According to r2SCAN meta-GGA, a (100)-oriented X1-lanthanum monosilicate surface has a surface energy of 0.9 J/m2.
At the HSE06, of the electrons alone, at long wavelengths level, K2NiF4-type dibarium stannate shows a birefringence of 0.025 and a refractive index of 1.951.
According to AMSET without the carriers' screening of phonons (r2SCAN's bands fitted to HSE06's, with spin-orbit coupling), Zn₂Si₂AsP₃ [C2, No. 5] has a mobility of electrons at 600 K by AMSET of 147 cm²/(V s), a peak power factor with electrons at 600 K by AMSET of 39.8 μW/(cm K²), a Seebeck coefficient with 10¹⁹ electrons per cm³ at 600 K by AMSET of -373 μV/K, a peak figure of merit with electrons at 600 K for an assumed lattice of 1.26, a mobility of electrons at 600 K by AMSET along the second-best axis of 139 cm²/(V s) and a rate at which polar phonons scatter electrons in the pure crystal at 600 K of 26.5 per ps.
At the r2SCAN meta-GGA level, InAu₂Ba [Pnma, No. 62] shows a formation energy of -0.7 eV/atom.